DFT results

Compound  Functional  Shortest C–Ru bond length between adsorbate and surface [Å]  Maximum C-C bond length within the adsorbate [Å]  Longest intra-adsorbate C-H bond length [Å]
adsorbed CCH₂CHC on Ru(0001)  rev-vdW-DF2  1.99  1.53  1.10